Formula; Functional; Formation energy [eV/atom]
Ti2SiC MAX phase; DFT-r2SCAN; -0.86